Relaxed structures from a DFT study of interstitial O near the interface of amorphous HfO2 on amorphous InGaZn4O7

They can include metastable forms and reference structures, such as a clean host or a free molecule. Learned potentials proposed many of the starting structures, and made any amorphous part.

A periodic cell (Ga11Hf40In11O158Zn44, charge +1, net moment 1 μB), relaxed in r2SCAN:
264
Lattice="11 0 0 0 11 0 0 0 26.5684" pbc="T T T"
O 4.358 8.591 0.105
O 2.917 6.441 0.605
O 10.94 7.11 0.553
In 1.461 2.509 0.799
O 6.715 8.93 0.937
O 9.662 9.478 0.89
Zn 0.071 10.8 1.004
Zn 7.314 7.084 1.106
O 6.142 5.533 1.34
Zn 2.753 8.35 1.328
O 1.812 9.982 1.342
Zn 5.89 1.774 1.425
O 1.238 4.459 1.413
O 5.149 10.958 1.527
In 7.925 10.474 1.608
Zn 4.388 6.042 1.923
O 10.838 1.562 2.007
Zn 3.283 0.033 2.078
Zn 10.127 7.924 2.155
O 7.777 1.397 2.356
O 2.608 1.842 2.426
Zn 5.43 9.113 2.488
O 5.454 3.198 2.644
O 8.918 4.116 2.61
Ga 9.28 2.344 2.75
Zn 6.941 4.377 2.703
O 8.407 7.204 2.786
O 4.062 7.807 2.83
Zn 1.393 5.116 3.151
O 3.387 5.383 3.517
O 0.127 6.53 3.646
O 6.96 9.89 3.597
Zn 0.965 1.806 3.68
In 3.713 3.189 3.678
O 10.15 9.192 3.906
O 3.941 10.588 3.975
In 9.132 5.659 4.083
Zn 5.737 0.215 4.381
O 1.696 3.5 4.391
Zn 8.124 8.592 4.397
O 9.932 1.895 4.505
Ga 3.281 7.013 4.458
O 2.047 8.44 4.521
O 7.238 4.775 4.662
Zn 10.052 10.961 4.704
Ga 0.284 8.003 4.776
O 5.845 7.184 4.944
O 4.97 2.072 5.045
O 1.235 0.312 5.083
Ga 2.698 10.062 5.149
Zn 6.347 3.32 5.444
O 4.762 7.674 5.587
O 8.457 7.17 5.666
Zn 1.087 4.665 5.87
O 10.112 4.957 5.864
Zn 9.565 3.08 6.096
O 2.435 6.118 6.117
O 8.88 10.44 6.144
Zn 6.865 5.983 6.222
O 5.982 10.894 6.395
Ga 1.175 1.35 6.636
O 0.15 7.992 6.608
Zn 4.652 1.349 6.784
O 7.763 2.449 6.758
O 0.485 3.005 6.917
O 5.432 4.616 6.86
O 3.258 9.505 6.873
Ga 7.671 0.538 6.959
Zn 5.263 9.173 7.025
O 2.844 1.129 7.402
Zn 3.734 5.334 7.435
In 9.596 6.599 7.352
Zn 10.168 9.612 7.388
Zn 2.007 7.725 7.556
O 0.118 0.312 7.731
O 7.74 5.521 7.999
In 6.613 3.665 8.43
O 6.285 8.294 8.361
O 5.231 2.065 8.505
Ga 2.658 10.494 8.498
Zn 0.675 3.893 8.699
O 10.794 5.611 8.742
O 3.491 6.909 8.707
O 7.657 0.278 8.764
O 2.642 4.182 8.84
O 9.391 8.417 8.758
O 1.481 9.123 8.894
Zn 3.322 2.394 9.217
Ga 0.253 0.967 9.457
In 6.782 6.503 9.605
O 4.216 10.26 9.588
Zn 5.744 0.593 9.66
Zn 4.554 8.309 9.7
O 2.061 0.831 9.844
O 10.696 2.645 9.811
In 7.706 9.383 9.843
O 5.38 4.952 10.015
In 10.925 8.995 10.321
O 7.389 3.146 10.409
In 3.305 5.568 10.391
O 10.08 10.948 10.383
Zn 8.291 1.373 10.453
Ga 10.333 5.945 10.47
O 8.483 6.131 10.857
O 6.243 8.078 10.895
O 4.093 2.155 11.037
O 6.92 0.047 11.124
O 0.553 7.166 11.062
Zn 5.591 3.409 11.367
In 3.344 0.034 11.543
O 3.77 7.352 11.533
O 8.998 8.913 11.516
Zn 8.467 4.289 11.628
O 10.489 4.583 11.72
Zn 10.778 2.652 11.778
O 1.567 9.901 11.934
O 2.439 4.726 12.121
Zn 2.059 8.047 12.11
O 9.105 1.633 12.321
Zn 9.459 10.669 12.283
Zn 2.763 2.719 12.4
Zn 8.321 7.415 12.524
Ga 5.201 8.024 12.586
O 4.767 9.824 12.596
O 1.044 1.873 12.961
Zn 6.437 10.829 12.98
Zn 0.608 5.486 13.074
O 5.159 4.022 13.184
O 6.566 7.023 13.378
O 3.728 0.987 13.451
O 8.207 4.123 13.539
O 1.482 7.147 13.706
Zn 1.069 10.889 13.702
O 6.573 1.643 13.833
Zn 3.5 5 13.787
O 9.586 6.676 13.846
Ga 8.303 2.299 13.905
O 10.236 9.98 13.904
Zn 6.51 5.103 13.95
Zn 10.785 8.123 14.305
O 7.202 9.584 14.286
O 2.937 3.185 14.417
O 10.953 4.291 14.611
O 4.536 8.144 14.595
Zn 4.094 10.286 14.574
Hf 4.819 2.234 14.703
O 2.226 9.73 14.868
Hf 1.108 2.683 15
O 9.372 1.546 15.202
Hf 9.286 5.263 15.305
Hf 2.609 7.716 15.387
Hf 8.785 10.296 15.412
O 3.074 5.749 15.501
Hf 6.545 7.846 15.513
O 0.999 0.834 15.591
O 7.27 5.895 15.588
O 4.772 0.672 16.01
O 5.069 3.772 16.054
O 0.667 7.902 16.106
O 8.492 8.327 16.122
O 8.19 3.751 16.194
O 7.563 0.453 16.549
O 10.29 9.962 16.668
O 1.817 3.294 16.813
Hf 1.351 10.252 16.864
O 5.39 6.574 16.993
O 5.871 9.103 16.975
O 9.809 5.994 17.084
O 2.946 8.756 17.142
Hf 8.745 2.079 17.223
Hf 3.359 4.626 17.192
Hf 6.601 4.713 17.358
Hf 10.169 7.972 17.49
Hf 5.852 0.063 17.663
O 1.953 0.675 18.089
O 10.242 3.491 18.055
Hf 4.489 7.913 18.177
O 10.149 1.003 18.302
O 7.241 2.857 18.315
O 2.983 6.243 18.374
Hf 0.898 2.275 18.515
O 4.896 4.278 18.515
O 0.481 9.27 18.624
O 7.687 5.813 18.717
O 8.806 8.639 18.929
O 7.466 0.265 19.021
O 4.726 9.875 18.961
O 5.09 1.489 19.204
O 2.312 3.804 19.196
Hf 9.571 5.102 19.166
O 0.2 6.705 19.228
Hf 9.319 10.6 19.579
O 5.622 7.402 19.833
Hf 4.183 3.227 20.094
Hf 1.795 5.654 20.105
Hf 7.191 1.99 20.314
Hf 7.658 7.666 20.282
O 8.633 3.619 20.378
Hf 1.096 8.823 20.428
O 0.611 1.983 20.508
O 2.4 10.334 20.631
Hf 4.364 10.972 20.562
O 10.921 4.642 20.75
O 2.691 7.536 20.701
O 8.955 1.115 20.854
O 8.945 6.367 20.944
O 10.846 10.342 21.038
O 5.888 3.415 21.112
O 3.34 1.677 21.183
O 3.524 4.94 21.229
O 8.322 9.504 21.286
O 6.154 0.518 21.446
Hf 9.995 2.735 21.562
Hf 4.682 7.346 21.679
Hf 1.579 0.767 21.877
O 4.728 9.418 21.862
O 10.944 7.933 22.041
O 6.71 7.941 22.157
O 1.372 5.866 22.332
Hf 10.175 5.878 22.481
O 7.825 2.519 22.689
O 5.715 5.863 22.669
Hf 6.612 9.997 22.684
O 1.643 3.095 22.864
Hf 9.913 9.855 22.869
O 10.802 1.109 22.965
Hf 6.501 4.04 22.991
O 1.498 9.696 23.023
Hf 2.854 4.536 23.136
O 10.26 3.917 23.211
O 3.58 7.368 23.377
Hf 1.54 7.659 23.44
O 8.247 5.456 23.464
O 4.577 3.435 23.62
O 8.277 10.856 23.565
O 2.409 0.908 23.791
O 8.848 8.228 23.77
Hf 7.096 7.06 24.101
O 5.697 0.591 24.261
Hf 0.451 2.449 24.494
O 10.948 6.704 24.485
O 6.071 8.886 24.497
Hf 7.723 1.471 24.647
O 2.434 5.67 24.789
O 10.716 9.713 24.807
Hf 4.045 1.844 24.867
Zn 9.075 4.128 24.908
O 7.122 3.538 24.992
Hf 1.804 10.398 25.034
O 9.495 2.08 25.143
O 5.593 6.095 25.275
O 2.088 8.374 25.285
Hf 3.899 7.131 25.44
O 2.343 2.939 25.495
Hf 9.832 8.089 25.643
O 10.93 4.11 25.715
O 3.635 0.012 25.812
O 8.167 7 25.921
O 0.787 0.902 26.034
Hf 5.535 10.161 26.055
O 7.249 0.374 26.34
Zn 5.864 4.378 26.284
Hf 1.056 5.646 26.341
O 5.019 2.61 26.431

A periodic cell (Ga11Hf40In11O158Zn44, charge +2), relaxed in r2SCAN:
264
Lattice="11 0 0 0 11 0 0 0 26.5684" pbc="T T T"
O 4.451 8.644 0.213
O 0.025 7.144 0.573
O 3.066 6.447 0.705
O 6.871 9.021 0.808
In 1.427 2.521 0.858
O 9.722 9.504 0.879
Zn 0.153 10.789 1.035
Zn 7.336 7.102 1.095
O 6.309 5.444 1.214
Zn 2.776 8.322 1.316
O 1.871 9.961 1.418
O 5.165 0.022 1.523
Zn 5.824 1.883 1.474
O 1.335 4.489 1.481
In 8.03 10.593 1.564
Zn 4.461 5.571 1.945
O 10.794 1.563 2.016
Zn 3.295 0.049 2.163
Zn 10.155 7.922 2.18
O 7.701 1.526 2.309
Zn 5.598 9.213 2.298
O 2.57 1.837 2.497
O 5.163 3.482 2.471
O 8.895 4.136 2.684
Zn 6.925 4.337 2.695
O 5.235 7.306 2.725
Ga 9.257 2.369 2.791
O 8.406 7.255 2.763
O 4.047 8.012 3.09
Zn 1.409 5.194 3.226
O 7.042 9.971 3.515
O 3.378 5.459 3.643
Zn 0.921 1.812 3.722
O 0.06 6.512 3.674
In 3.637 3.191 3.81
O 10.209 9.175 3.91
O 3.918 10.604 4.019
In 9.002 5.714 4.132
Zn 5.748 0.168 4.374
O 1.635 3.524 4.445
Zn 8.155 8.669 4.412
O 9.904 1.865 4.518
O 7.047 4.846 4.604
O 2.121 8.329 4.637
Zn 10.092 10.928 4.745
Ga 0.326 7.964 4.795
Ga 3.439 6.915 4.861
O 5.02 2.052 4.972
O 1.216 0.285 5.096
Ga 2.688 10.016 5.189
Zn 6.351 3.339 5.502
O 8.212 7.188 5.653
O 4.961 7.333 5.796
Zn 0.967 4.67 5.932
O 9.988 4.955 5.878
Zn 9.516 3.056 6.122
Zn 6.473 6.125 6.079
O 8.846 10.37 6.113
O 2.336 6.058 6.303
O 5.967 10.832 6.363
Ga 1.139 1.345 6.647
O 0.036 7.918 6.604
Zn 4.643 1.301 6.738
O 7.727 2.406 6.736
Zn 5.314 8.969 6.772
Ga 7.646 0.487 6.939
O 0.412 2.989 6.938
O 5.302 4.475 6.865
O 3.268 9.498 6.896
In 9.403 6.574 7.339
O 2.822 1.138 7.376
Zn 10.148 9.566 7.396
Zn 3.694 5.277 7.55
Zn 1.903 7.645 7.626
O 0.054 0.3 7.709
O 7.574 5.527 7.963
In 6.545 3.651 8.426
O 6.312 8.344 8.365
O 5.194 2.011 8.484
Ga 2.639 10.467 8.465
O 7.663 0.268 8.75
Zn 0.605 3.886 8.733
O 10.669 5.585 8.727
O 9.358 8.383 8.769
O 2.572 4.148 8.899
O 3.435 6.901 8.858
O 1.417 9.11 8.851
Zn 3.291 2.359 9.203
Ga 0.208 0.929 9.445
Zn 4.599 8.354 9.465
Zn 5.724 0.546 9.614
In 6.71 6.466 9.616
O 4.169 10.253 9.596
O 2.019 0.789 9.818
O 10.642 2.599 9.821
In 7.676 9.349 9.818
O 5.309 4.899 10.012
In 10.913 8.945 10.332
Zn 8.252 1.361 10.428
O 7.343 3.127 10.405
O 10.073 10.883 10.388
In 3.257 5.514 10.469
Ga 10.264 5.923 10.466
O 8.409 6.126 10.877
O 6.019 8.004 10.872
O 4.054 2.105 11.04
O 0.529 7.112 11.077
O 6.879 10.997 11.095
Zn 5.559 3.364 11.365
O 8.918 8.876 11.518
In 3.305 10.991 11.516
Zn 8.4 4.271 11.637
O 10.401 4.559 11.721
Zn 10.757 2.636 11.78
O 1.569 9.806 11.929
O 2.27 4.592 12.09
O 3.693 6.897 12.108
Zn 2.047 7.966 12.18
O 9.068 1.608 12.293
Zn 9.402 10.64 12.255
Zn 2.74 2.672 12.407
Zn 8.287 7.383 12.553
Ga 5.149 7.955 12.594
O 4.699 9.759 12.598
Zn 6.384 10.79 12.944
O 1.01 1.834 12.978
Zn 0.544 5.46 13.068
O 5.134 4.023 13.162
O 6.534 7.028 13.428
O 3.683 0.947 13.458
O 8.175 4.114 13.566
Zn 3.48 5.14 13.608
Zn 1.044 10.878 13.693
O 6.533 1.625 13.78
O 1.381 7.124 13.786
Ga 8.266 2.284 13.866
O 9.55 6.666 13.873
O 10.209 9.986 13.883
Zn 6.476 5.086 13.987
Zn 10.735 8.133 14.316
O 7.157 9.592 14.282
O 2.956 3.211 14.392
O 10.936 4.277 14.638
Zn 4.079 10.269 14.584
Hf 4.811 2.252 14.684
O 4.512 8.224 14.715
O 2.189 9.739 14.882
Hf 1.134 2.7 14.989
O 9.323 1.536 15.176
Hf 9.287 5.265 15.341
O 3.118 5.768 15.433
Hf 2.574 7.723 15.421
Hf 8.737 10.339 15.362
Hf 6.514 7.846 15.525
O 0.977 0.866 15.612
O 7.273 5.898 15.618
O 4.759 0.681 15.998
O 5.125 3.772 16.033
O 8.478 8.35 16.101
O 8.217 3.765 16.239
O 0.636 7.99 16.151
O 7.522 0.488 16.516
O 10.225 10.032 16.648
O 1.856 3.318 16.811
Hf 1.307 10.281 16.866
O 5.384 6.567 17.015
O 5.877 9.105 17.001
Hf 3.41 4.64 17.112
O 9.837 6.028 17.13
Hf 8.743 2.063 17.213
O 2.898 8.768 17.194
Hf 6.62 4.724 17.38
Hf 10.087 8.04 17.454
Hf 5.849 0.068 17.647
O 1.965 0.688 18.088
O 10.27 3.51 18.077
Hf 4.473 7.924 18.191
O 10.182 1.037 18.297
O 7.262 2.867 18.328
O 2.985 6.22 18.315
Hf 0.939 2.303 18.515
O 4.906 4.264 18.498
O 0.317 9.393 18.653
O 7.707 5.821 18.757
O 8.749 8.653 18.913
O 7.527 0.283 18.974
O 4.744 9.875 18.964
O 5.105 1.484 19.199
O 2.338 3.788 19.234
Hf 9.592 5.106 19.191
O 0.32 6.843 19.348
Hf 9.387 10.584 19.555
O 5.653 7.412 19.826
Hf 4.205 3.219 20.082
Hf 1.883 5.668 20.084
Hf 7.232 1.974 20.278
Hf 7.678 7.658 20.283
O 8.666 3.637 20.381
Hf 1.086 8.747 20.364
O 0.657 1.988 20.525
O 2.793 7.57 20.603
O 2.413 10.29 20.562
Hf 4.37 10.961 20.55
O 10.975 4.665 20.749
O 9.009 1.117 20.822
O 9.012 6.394 20.952
O 5.926 3.388 21.099
O 10.905 10.328 21.062
O 3.351 1.655 21.195
O 3.626 5.016 21.183
O 8.379 9.508 21.286
O 6.196 0.503 21.406
Hf 10.033 2.73 21.566
Hf 4.713 7.377 21.656
Hf 1.601 0.69 21.832
O 4.732 9.435 21.89
O 10.996 7.981 22.085
O 6.738 7.976 22.157
O 1.452 5.952 22.325
Hf 10.28 5.89 22.458
O 5.797 5.871 22.627
O 7.921 2.517 22.664
Hf 6.621 10.032 22.687
Hf 9.913 9.84 22.846
O 10.87 1.162 22.949
Hf 6.586 4.054 22.925
O 1.824 3.312 23.016
O 1.692 9.723 23.037
O 10.366 3.929 23.205
Hf 3.048 4.744 23.152
O 3.609 7.25 23.369
O 8.329 5.459 23.454
Hf 1.582 7.715 23.488
O 4.686 3.491 23.635
O 8.314 10.86 23.564
O 2.362 1.014 23.796
O 8.873 8.245 23.785
Hf 7.152 7.065 24.08
O 5.762 0.584 24.208
Hf 0.602 2.48 24.474
O 0.017 6.713 24.51
O 6.037 8.861 24.501
Hf 7.797 1.492 24.629
O 10.82 9.652 24.745
Hf 4.063 1.896 24.823
O 7.225 3.555 24.932
Zn 9.187 4.131 24.875
O 2.543 5.687 24.906
Hf 1.866 10.435 25.026
O 9.576 2.126 25.108
O 5.644 6.108 25.236
O 2.221 8.412 25.318
Hf 3.995 7.185 25.497
O 2.448 2.892 25.635
O 3.703 0.034 25.743
Hf 9.882 8.087 25.657
O 0.04 4.106 25.752
O 8.217 6.994 25.909
Hf 5.604 10.212 26
O 0.823 0.89 26.052
Zn 5.982 4.375 26.187
O 7.311 0.41 26.299
O 5.18 2.586 26.349
Hf 1.143 5.648 26.405

A periodic cell (Ga11Hf40In11O158Zn44, charge +2), relaxed in r2SCAN:
264
Lattice="11 0 0 0 11 0 0 0 26.5684" pbc="T T T"
O 4.426 8.593 0.141
O 10.948 7.119 0.55
O 2.944 6.471 0.635
In 1.462 2.539 0.833
O 9.73 9.488 0.892
Zn 0.146 10.806 1.037
O 6.749 8.996 1.099
Zn 7.33 7.123 1.186
O 6.159 5.532 1.339
O 1.884 9.991 1.334
Zn 5.932 1.821 1.41
Zn 2.824 8.356 1.417
O 5.191 0.002 1.489
O 1.271 4.495 1.458
In 8.034 10.586 1.483
O 7.897 1.597 1.946
O 10.887 1.577 2.02
Zn 4.408 6.047 1.967
Zn 3.313 0.098 2.06
Zn 10.167 7.895 2.188
O 2.641 1.883 2.445
Zn 5.399 9.19 2.546
Ga 9.326 2.405 2.719
O 5.469 3.139 2.707
O 8.912 4.165 2.673
Zn 6.929 4.365 2.717
O 8.446 7.225 2.817
O 4.143 7.797 2.867
Zn 1.436 5.19 3.204
O 3.438 5.417 3.592
O 7.271 10.757 3.635
Zn 0.986 1.83 3.711
In 3.695 3.263 3.723
O 0.11 6.536 3.653
O 10.24 9.18 3.942
O 3.986 10.586 3.925
O 6.738 9.425 4.03
In 9.058 5.676 4.16
Zn 5.615 0.511 4.41
O 1.667 3.543 4.401
O 9.903 1.883 4.476
O 7.081 4.875 4.63
Ga 3.584 7.032 4.631
O 2.185 8.382 4.574
Zn 8.376 8.586 4.573
Zn 10.05 10.968 4.71
Ga 0.415 7.966 4.787
O 1.283 0.323 5.073
Ga 2.751 10.059 5.143
O 4.863 2.194 5.152
Zn 6.334 3.388 5.517
O 5.042 7.384 5.7
O 8.282 7.103 5.75
Zn 1.059 4.68 5.915
O 10.07 4.944 5.88
Zn 9.555 3.057 6.103
Zn 6.514 6.147 6.114
O 8.877 10.349 6.128
O 2.398 6.101 6.232
O 5.963 10.927 6.373
Ga 1.175 1.347 6.639
O 0.093 7.923 6.587
O 7.753 2.421 6.718
Zn 5.406 9.025 6.66
Ga 7.672 0.501 6.919
Zn 4.647 1.336 6.865
O 0.46 2.993 6.919
O 5.378 4.561 6.919
O 3.315 9.538 6.856
O 2.824 1.153 7.441
In 9.493 6.54 7.378
Zn 10.212 9.56 7.389
Zn 3.71 5.318 7.489
Zn 1.987 7.669 7.55
O 0.082 0.308 7.7
O 7.667 5.5 8.033
O 6.361 8.362 8.308
In 6.6 3.664 8.451
Ga 2.669 10.471 8.459
O 5.222 2.058 8.572
O 7.689 0.282 8.738
Zn 0.65 3.874 8.719
O 10.735 5.576 8.761
O 3.483 6.914 8.83
O 9.418 8.38 8.767
O 1.46 9.106 8.824
O 2.612 4.164 8.886
Zn 3.294 2.375 9.25
Ga 0.233 0.929 9.439
Zn 4.65 8.376 9.381
Zn 5.761 0.54 9.621
In 6.747 6.472 9.618
O 4.199 10.266 9.589
O 10.669 2.601 9.814
In 7.727 9.354 9.784
O 2.034 0.782 9.852
O 5.349 4.915 10.055
In 10.959 8.947 10.32
Zn 8.28 1.36 10.426
O 7.371 3.122 10.432
In 3.292 5.532 10.446
O 10.097 10.88 10.38
Ga 10.297 5.92 10.488
O 6.044 8.027 10.83
O 8.443 6.132 10.895
O 4.06 2.108 11.079
O 0.555 7.119 11.088
O 6.918 10.987 11.092
Zn 5.576 3.366 11.374
O 8.941 8.876 11.506
In 3.318 10.988 11.514
Zn 8.422 4.277 11.643
O 10.424 4.552 11.738
Zn 10.766 2.627 11.772
O 1.584 9.797 11.932
O 2.294 4.606 12.078
O 3.716 6.901 12.106
Zn 2.067 7.958 12.186
Zn 9.418 10.631 12.249
O 9.085 1.599 12.299
Zn 2.733 2.682 12.407
Zn 8.307 7.394 12.548
Ga 5.179 7.96 12.54
O 4.722 9.759 12.593
Zn 6.408 10.791 12.937
O 1.015 1.829 12.979
Zn 0.577 5.448 13.074
O 5.146 4.02 13.178
O 6.54 7.045 13.413
O 3.676 0.921 13.478
O 8.183 4.112 13.569
Zn 3.497 5.142 13.602
Zn 1.051 10.874 13.689
O 6.534 1.623 13.777
O 1.388 7.119 13.789
Ga 8.27 2.279 13.861
O 9.549 6.668 13.879
O 10.213 9.985 13.89
Zn 6.486 5.101 13.969
Zn 10.739 8.13 14.314
O 7.161 9.596 14.288
O 2.957 3.203 14.382
O 10.941 4.274 14.64
Zn 4.086 10.256 14.576
Hf 4.812 2.253 14.687
O 4.51 8.242 14.737
O 2.189 9.733 14.878
Hf 1.133 2.692 14.986
O 9.32 1.539 15.183
Hf 9.281 5.256 15.326
O 3.119 5.763 15.43
Hf 2.576 7.718 15.422
Hf 8.741 10.339 15.37
Hf 6.517 7.854 15.522
O 0.974 0.858 15.614
O 7.264 5.903 15.607
O 4.76 0.678 15.998
O 5.109 3.762 16.047
O 0.633 7.989 16.149
O 8.478 8.351 16.106
O 8.197 3.766 16.236
O 7.52 0.483 16.524
O 10.224 10.025 16.662
O 1.851 3.312 16.805
Hf 1.307 10.271 16.868
O 5.373 6.566 17.008
O 5.885 9.101 17.014
Hf 3.396 4.645 17.119
O 9.821 6.014 17.117
Hf 8.726 2.07 17.215
O 2.894 8.771 17.192
Hf 6.605 4.729 17.373
Hf 10.093 8.018 17.467
Hf 5.838 0.07 17.652
O 1.956 0.681 18.092
O 10.251 3.499 18.077
Hf 4.471 7.929 18.181
O 10.164 1.026 18.292
O 7.244 2.872 18.329
O 2.964 6.23 18.319
Hf 0.927 2.297 18.507
O 4.892 4.279 18.505
O 0.334 9.37 18.648
O 7.693 5.834 18.751
O 8.747 8.646 18.917
O 7.499 0.286 18.984
O 4.721 9.881 18.962
O 5.089 1.492 19.201
O 2.316 3.794 19.222
Hf 9.578 5.109 19.185
O 0.256 6.808 19.309
Hf 9.351 10.584 19.559
O 5.621 7.405 19.826
Hf 4.184 3.225 20.079
Hf 1.838 5.667 20.077
Hf 7.203 1.986 20.287
Hf 7.652 7.646 20.273
O 8.642 3.636 20.382
Hf 1.068 8.772 20.378
O 0.633 1.982 20.509
O 2.736 7.558 20.634
O 2.392 10.302 20.591
Hf 4.353 10.967 20.554
O 10.946 4.655 20.742
O 8.981 1.127 20.822
O 8.964 6.373 20.969
O 10.868 10.337 21.05
O 5.895 3.401 21.108
O 3.334 1.665 21.187
O 3.574 4.998 21.198
O 8.343 9.503 21.277
O 6.171 0.506 21.412
Hf 10.02 2.737 21.551
Hf 4.684 7.359 21.66
Hf 1.582 0.72 21.847
O 4.716 9.424 21.876
O 10.959 7.969 22.059
O 6.714 7.956 22.151
O 1.396 5.921 22.319
Hf 10.223 5.892 22.478
O 5.766 5.871 22.643
O 7.862 2.524 22.679
Hf 6.615 10.005 22.663
Hf 9.91 9.845 22.848
O 1.719 3.219 22.933
O 10.832 1.146 22.952
Hf 6.517 4.05 22.958
O 1.58 9.724 23.033
Hf 2.933 4.66 23.133
O 10.302 3.928 23.199
O 3.577 7.273 23.362
O 8.285 5.456 23.515
Hf 1.55 7.699 23.459
O 8.29 10.867 23.523
O 4.614 3.479 23.624
O 2.375 0.976 23.796
O 8.851 8.231 23.773
Hf 7.107 7.08 24.103
O 5.706 0.622 24.217
Hf 0.535 2.465 24.482
O 10.967 6.721 24.488
O 6.055 8.888 24.488
Hf 7.74 1.468 24.603
Hf 4.056 1.878 24.834
O 2.455 5.671 24.844
O 10.754 9.692 24.776
Zn 9.116 4.099 24.872
O 7.153 3.539 24.976
Hf 1.824 10.425 25.034
O 9.517 2.116 25.108
O 5.604 6.099 25.259
O 2.161 8.407 25.28
Hf 3.911 7.143 25.467
O 2.401 2.922 25.568
O 10.975 4.099 25.727
Hf 9.847 8.101 25.65
O 3.666 0.034 25.777
O 0.794 0.909 26.035
O 8.125 7.103 25.963
Hf 5.537 10.172 26.033
O 7.309 0.254 26.199
Zn 5.916 4.411 26.268
O 5.115 2.621 26.392
Hf 1.078 5.647 26.383
